Computed values

formula  space group  method  theoretical E_g [eV]
MgYbGa4  P-6m2  r2SCAN meta-GGA  0.00
TaNiGa  P-62m  HSE06 hybrid DFT  0.00